{"formula": "isolated neutral Fe–I diatomic system", "case": "classical trajectories on the repulsive branch of the lowest potential curve found, at the stated c.m. energy", "xc": "scalar-relativistic ωB97M-V", "remark": "not checked against measurements", "momentum-transfer cross section (at 100 eV) [Å²]": 4.51, "momentum-transfer cross section (at 300 eV) [Å²]": 2.82, "momentum-transfer cross section (at 1000 eV) [Å²]": 1.51, "momentum-transfer cross section (at 3000 eV) [Å²]": 0.796}